Task: estimate the PET-OMAD-S (machine-learned potential) result for ZnHgBeTe3 (No. 156).
Answer: ΔEf -0.24 eV per atom

Experiment gives NiH (Fm-3m) a formation enthalpy of -4.4 kJ/mol, or -0.0228 eV/atom.
Q: What does SevenNet-0 (machine-learned potential) give for nickel hydride (No. 225)?
A: The ΔEf is -0.08 eV per atom.

Task: estimate the PBEsol+D3(BJ) result for SnCsAs (No. 186).
Answer: ΔEf -0.43 eV per atom

Task: estimate the MACE-MPA-0 (machine-learned potential) result for IrRu3 (No. 187).
Answer: ΔEf -0.01 eV per atom